harmonic transition-state theory on optB88-vdW//rev-vdW-DF2 run on HCOOH* dissociation to CHOH* + O* on CO/Ir(111) with 7.8 CO species/nm², supercell area of 1.03 nm² (remark: the same calculation in rev-vdW-DF2 missed its lab check on clean surfaces' barriers; the barrier may be too high, as the path starts above the reactants' lowest state; the layer rearranges into a higher form than its reference, and a lower one may exist) finished: log10 of the forward rate coefficient in s⁻¹ at 200 °C = -3.6, log10 of the forward rate coefficient in s⁻¹ at 300 °C = -0.9, log10 of the forward rate coefficient in s⁻¹ at 400 °C = 1.1, log10 of the reactive sticking probability at 300 °C, assuming no blocking by the layer = -13.5
harmonic transition-state theory on optB88-vdW//rev-vdW-DF2 run on tetramethylethylenediamine (tmeda*) → CH3N(CH2)CH2CH2N(CH3)CH3* + H* on Co/Si-terminated CoSi2(110), tmeda: tetramethylethylenediamine (remark: the same calculation in rev-vdW-DF2 missed its lab check on barriers) finished: log10 of the forward rate coefficient in s⁻¹ at 200 °C = 4.2, log10 of the forward rate coefficient in s⁻¹ at 300 °C = 5.9, log10 of the forward rate coefficient in s⁻¹ at 400 °C = 7.1, log10 of the reverse rate coefficient in s⁻¹ per surface site at 300 °C, for unit coverages of the reacting species = 5.5, log10 of the reactive sticking probability at 300 °C = -0.5
harmonic transition-state theory on RPBE//rev-vdW-DF2 run on the reaction Si3H8* → SiH3SiH2SiH2* + H* on Co/Si-terminated CoSi(100) precovered with 4.3 PF3 per nm², 1.17 nm² cell finished: log10 of the forward rate coefficient in s⁻¹ at 200 °C = 10.8, log10 of the forward rate coefficient in s⁻¹ at 300 °C = 11.2, log10 of the forward rate coefficient in s⁻¹ at 400 °C = 11.5, log10 of the reactive sticking probability at 300 °C, assuming no blocking by the layer = -7.6
harmonic transition-state theory on rev-vdW-DF2 run on elementary step BH3* → BH2* + H* on I-covered Mo(321) with 6.3 preadsorbed I atoms per nm², supercell area of 1.11 nm² (remark: this method missed its lab check on clean surfaces' barriers) finished: log10 of the forward rate coefficient in s⁻¹ at 200 °C = 11.9, log10 of the forward rate coefficient in s⁻¹ at 300 °C = 12.1, log10 of the forward rate coefficient in s⁻¹ at 400 °C = 12.3, log10 of the reverse rate coefficient in s⁻¹ per surface site at 300 °C, for unit coverages of the reacting species = 7.0
harmonic transition-state theory on RPBE//rev-vdW-DF2 run on reaction Rh(EtCp)(cod)* → Rh(EtCp)* + cod* on Rh(211) precovered with 7.9 NH per nm², 1.78 nm² cell, cod: 1,5-cyclooctadiene (remark: DFT didn't follow the whole path; may be too fast, as any rise to the separated fragments isn't counted; the reactant is unbound in this method, so this means little) finished: log10 of the forward rate coefficient in s⁻¹ at 200 °C = -12.7, log10 of the forward rate coefficient in s⁻¹ at 300 °C = -8.1, log10 of the forward rate coefficient in s⁻¹ at 400 °C = -4.9
harmonic transition-state theory on RPBE//rev-vdW-DF2 run on Ru(chd)(CO)* → Ru(CO)* + chd* on Ru(0001), chd: 1,3-cyclohexadiene (remark: an adsorbate's ring lies on the surface, and has nearly left its metal; close to its periodic image, so may depend on the cell's size; DFT didn't follow the whole path) finished: log10 of the forward rate coefficient in s⁻¹ at 200 °C = 3.9, log10 of the forward rate coefficient in s⁻¹ at 300 °C = 5.5, log10 of the forward rate coefficient in s⁻¹ at 400 °C = 6.6
harmonic transition-state theory on rev-vdW-DF2 run on the reaction Si3H8* → SiH3SiH2SiH2* + H* on Si-terminated tetragonal WSi2(112) precovered with 14.5 F per nm², 1.24 nm² cell (remark: this method missed its lab check on clean surfaces' barriers; the surface itself rearranges; the layer rearranges into a lower form than its reference; the layer has a lower arrangement that the search missed; counts from the reactant's rearranged layer; the top may be too high, as its layer is in a higher form than the reactant's; may include a further rebuilding of the surface) finished: log10 of the forward rate coefficient in s⁻¹ at 200 °C = -4.9, log10 of the forward rate coefficient in s⁻¹ at 300 °C = -1.9, log10 of the forward rate coefficient in s⁻¹ at 400 °C = 0.2
harmonic transition-state theory on rev-vdW-DF2 run on reaction Ni(CH2CHCH2)(Cp)* → Ni(Cp)* + CH2CHCH2* on Al-terminated Ni2Al3(10-11) (remark: this method missed its lab check on barriers) finished: log10 of the forward rate coefficient in s⁻¹ at 200 °C = 9.8, log10 of the forward rate coefficient in s⁻¹ at 300 °C = 10.3, log10 of the forward rate coefficient in s⁻¹ at 400 °C = 10.7, log10 of the reverse rate coefficient in s⁻¹ per surface site at 300 °C, for unit coverages of the reacting species = -19.8, log10 of the reactive sticking probability at 300 °C = 0.0
harmonic transition-state theory on optB88-vdW//rev-vdW-DF2 run on MoSi2(10-11) surface reaction SiBrI3* → SiI3* + Br* (hexagonal crystal structure, Si-terminated slab) (remark: the same calculation in rev-vdW-DF2 missed its lab check on barriers) finished: log10 of the forward rate coefficient in s⁻¹ at 200 °C = 5.1, log10 of the forward rate coefficient in s⁻¹ at 300 °C = 6.4, log10 of the forward rate coefficient in s⁻¹ at 400 °C = 7.3, log10 of the reactive sticking probability at 300 °C = -4.1
harmonic transition-state theory on RPBE//rev-vdW-DF2 run on cleavage of CH3CCHCCH2* into CH2CCHCCH2* and H* on Al/Cu-terminated η2-CuAl(001) (setting with b shortest and a longest) finished: log10 of the forward rate coefficient in s⁻¹ at 200 °C = -1.5, log10 of the forward rate coefficient in s⁻¹ at 300 °C = 0.9, log10 of the forward rate coefficient in s⁻¹ at 400 °C = 2.6, log10 of the reverse rate coefficient in s⁻¹ per surface site at 300 °C, for unit coverages of the reacting species = 5.4
harmonic transition-state theory on optB88-vdW//rev-vdW-DF2 run on reaction HfCp2NCl* → HfCp2N* + Cl* on Hf/N-terminated HfN(100) (remark: the same calculation in rev-vdW-DF2 missed its lab check on barriers) finished: log10 of the forward rate coefficient in s⁻¹ at 200 °C = 3.4, log10 of the forward rate coefficient in s⁻¹ at 300 °C = 5.0, log10 of the forward rate coefficient in s⁻¹ at 400 °C = 6.1
harmonic transition-state theory on RPBE//rev-vdW-DF2 run on reaction Zr(CH3CH(CH2)CH3)F3* → ZrF3* + CH3CH(CH2)CH3* on Al-terminated D023-ZrAl3(110) finished: log10 of the forward rate coefficient in s⁻¹ at 200 °C = 2.2, log10 of the forward rate coefficient in s⁻¹ at 300 °C = 4.1, log10 of the forward rate coefficient in s⁻¹ at 400 °C = 5.5, log10 of the reverse rate coefficient in s⁻¹ per surface site at 300 °C, for unit coverages of the reacting species = 4.3
harmonic transition-state theory on r²SCAN+rVV10//rev-vdW-DF2 run on reaction Ti(N(CH3)2)3(Cp)* → Ti(CH3NCH2)(N(CH3)2)2(Cp)* + H* on Si-terminated C54-TiSi2(111) precovered with 17.6 Ti per nm², supercell area of 1.82 nm² (remark: the same calculation in rev-vdW-DF2 missed its lab check on clean surfaces' barriers; the program warned about an electronic state; an adsorbed state may be short-lived; may be too fast, as any rise to the separated fragments isn't counted) finished: log10 of the forward rate coefficient in s⁻¹ at 200 °C = 9.2, log10 of the forward rate coefficient in s⁻¹ at 300 °C = 9.7, log10 of the forward rate coefficient in s⁻¹ at 400 °C = 10.2
harmonic transition-state theory on RPBE//rev-vdW-DF2 run on Al(CH3)2Cl* → Al(CH3)Cl* + CH3* step on a mixed Al/Co-terminated CoAl(110) slab carrying 6.6 co-adsorbed CO per nm², supercell area of 0.91 nm² (remark: the saddle has no imaginary mode on a rigid slab; the layer rearranges into a higher form than its reference, and a lower one may exist; may be too fast, as any rise to the separated fragments isn't counted; the reactant is unbound in this method, so this means little) finished: log10 of the forward rate coefficient in s⁻¹ at 200 °C = 1.9, log10 of the forward rate coefficient in s⁻¹ at 300 °C = 3.6, log10 of the forward rate coefficient in s⁻¹ at 400 °C = 4.7
harmonic transition-state theory on r²SCAN+rVV10//rev-vdW-DF2 run on splitting of chemisorbed AlFI2 into adsorbed AlFI and an iodine adatom on Al-terminated NiAl(100) (remark: the same calculation in rev-vdW-DF2 missed its lab check on barriers; no saddle, as the path falls straight to the products) finished: log10 of the forward rate coefficient in s⁻¹ at 200 °C = 13.0, log10 of the forward rate coefficient in s⁻¹ at 300 °C = 13.1, log10 of the forward rate coefficient in s⁻¹ at 400 °C = 13.1, log10 of the reverse rate coefficient in s⁻¹ per surface site at 300 °C, for unit coverages of the reacting species = 11.4, log10 of the reactive sticking probability at 300 °C = 0.0
harmonic transition-state theory on optB88-vdW//rev-vdW-DF2 run on reaction Cu(P(CH3)3)(Cp)* → Cu(P(CH3)3)* + (Cp)* on Al-terminated θ-CuAl2(001) precovered with 21.9 Cu per nm², supercell area of 1.83 nm² (remark: the same calculation in rev-vdW-DF2 missed its lab check on clean surfaces' barriers; an adsorbate's ring lies on the surface, and has nearly left its metal; it may split as it lands; the layer has a lower arrangement that the search missed; the saddle has no imaginary mode on a rigid slab; the layer is metastable; may be too fast, as any rise to the separated fragments isn't counted) finished: log10 of the forward rate coefficient in s⁻¹ at 200 °C = 12.3, log10 of the forward rate coefficient in s⁻¹ at 300 °C = 12.3, log10 of the forward rate coefficient in s⁻¹ at 400 °C = 12.4